Computed values

Compound	Symmetry	Theory	Result
YAlC	Cmcm	rev-vdW-DF2	density 4.37 g/cm^3; E_hull (compound itself excluded from the hull) -14 meV atom⁻¹; DOS at the Fermi level 0.13 per eV per atom
YCu4Ge2	P4_2/mnm	DFT (r2SCAN)	density 7.69 g/cm^3; E_hull (compound itself excluded from the hull) 41 meV atom⁻¹; E_coh per atom 4.28 eV/atom; DOS at the Fermi level 0.39 per eV per atom
Mg4ZnO5	I4/m	DFT (r2SCAN)	density 4.31 g/cm^3; E_hull (compound itself excluded from the hull) 17 meV atom⁻¹; E_coh per atom 4.94 eV/atom
K2Zn3Te4	Ibam	r2SCAN+rVV10	density 4.69 g/cm^3; E_hull (compound itself excluded from the hull) 20 meV atom⁻¹; E_coh per atom 2.67 eV/atom